ordered Mg0.5Hg0.5MnTe2 (R3m, #160) by DFT (LDA) (remark: not the ground state; doubtful: it includes the strain energy of another functional's geometry) -> formation energy from the elements 0.02 eV atom⁻¹
Ru7In3 (C2/m, #12) by hybrid DFT (HSE06) -> electronic DOS in a window of about ±0.2 eV centered on the Fermi energy 0.500 states/eV per atom